r2SCAN predicts that orthorhombic Pa2CuAu3 (Fmmm) (remark: the magnetic order is undecided) has a maximum magnetic moment on an individual atom of 0.86 Bohr magnetons, a magnetisation μ0M of 0.00 T, a spin polarization ratio at the Fermi energy (absolute value) of 5 % and a lowest energy among non-FM spin configurations, referenced to FM of -6 meV per magnetic atom.
r2SCAN gives BaSc4Fe2Sb2 (P4/mmm) a maximum magnetic moment on an individual atom of 2.45 Bohr magnetons, a magnetisation μ0M of 0.00 T, a spin polarization ratio at the Fermi energy (absolute value) of 0.00 % and a lowest energy among non-FM spin configurations, referenced to FM of -26 meV per magnetic atom.
r2SCAN predicts that orthorhombic Mn9Si2B8 (Immm) (remark: the magnetic order is undecided) has a maximum magnetic moment on an individual atom of 2.27 Bohr magnetons, a magnetisation μ0M of 0.64 T, a spin polarization ratio at the Fermi energy (absolute value) of 13 % and a lowest energy among non-FM spin configurations, referenced to FM of -19.1 meV per magnetic atom.
r2SCAN+U predicts that SrLa3MgCoO8 (Cm) has a maximum magnetic moment on an individual atom of 1.71 Bohr magnetons and a magnetisation μ0M of 0.12 T.